Simulation summary

Task: estimate the LDA on PBEsol geometries result for amorphous solid Mo65P35 (melt-quenched) (remark: a learned potential made the glass).
Answer: density of states at the Fermi level 0.69 states/(eV atom)

Task: estimate the PBEsol ΔSCF on r2SCAN+rVV10 geometries result for an N atom (in C6H19N3Si; bonded to 2 C and Si) of reacted SiH(NMe2)3 (rearranged) on (2×2) phase of fcc-site O on Ir(111) at 1/4 ML coverage (coverage 0.98 per nm²) (remark: its lab check passed, but had no case like this; other products may be lower; the hole is probably overscreened in this small cell).
Answer: N 1s BE (vs. EF, one-point calibration to experiment) 399.54 eV

Q: What does RPBE give for Si on Ti's site next to a vacancy of Ti in alpha-Ti (P63/mmc) (in the lowest form on its migration path)?
A: The on-site magnetic moment of the solute is 0.0 μ_B and the defect-induced change in total magnetic moment is 0.0 μ_B.

Q: What does scalar-relativistic r2SCAN give for an isolated pair of neutral Sn and Pb atoms (lowest electronic state found, relative to the separate atoms) (remark: not checked against measurements; lacks spin-orbit coupling, which matters here)?
A: The interatomic potential at 1.2 Å is 145.5 eV, the interatomic potential at 1.3 Å is 93.64 eV, the interatomic potential at 1.4 Å is 60.54 eV, the interatomic potential at 1.5 Å is 39.17 eV, the interatomic potential at 1.6 Å is 25.20 eV and the interatomic potential at 1.8 Å is 9.861 eV.

Task: estimate the DFT (LDA) result for the Ruddlesden-Popper phase Sr3Hf2O7 (stress-free, space group Cmc21, the ideal Ruddlesden-Popper cell's axes a ≤ b) (remark: the same calculation in r2SCAN+rVV10 missed its lab check).
Answer: polar soft-mode frequency ωSM along a 132 cm-1, frequency of the soft mode polarized along b 132 cm-1, polar soft-mode frequency ωSM along c 153 cm-1, soft-mode fraction of the ionic dielectric constant along a 0.14, fractional soft-mode contribution to ε_ion along b 0.14 and soft-mode fraction of the ionic dielectric tensor component ε_ion,cc 0.16

Q: What does DFT-PBEsol give for wurtzite ZnO with Li on 25% of the cation sites and Ga on 25% of the cation sites (stress-free, one quasi-random Zn24Li12Ga12O48 cell, single domain) (remark: not checked against measurements)?
A: The piezoelectric coefficient e33 is 1.21 C m⁻², the piezoelectric coefficient e31 is -0.52 C m⁻², the piezoelectric coefficient e15 is -0.48 C m⁻² and the effective piezoelectric stress coefficient e31,f of a clamped film is -1.05 C m⁻².

Task: estimate the ωB97M-V//ωB97X-D3(BJ) result for the gas-phase dissociation MgCl(NHtBu)⁻ → MgCl⁻ + NHtBu (remark: not checked against measurements).
Answer: E_diss at 0 K 2.26 eV

Task: estimate the RPBE//r2SCAN+rVV10 result for the reaction HF(g) → HF(surface, split or whole) on surface-fluorinated wurtzite ZnO(0001) bearing 5.6 × 10¹⁴ bridging F/cm², after adsorption of 3.7 × 10¹⁴ HF molecules/cm² (1.08 nm² cell) (remark: not checked against measurements; a rebuilt layer, which a real surface needn't reach; the polar slab has an unscreened field).
Answer: average reaction energy from zero to this coverage -0.99 eV and average reaction energy from 1.9 per nm² to this coverage -0.89 eV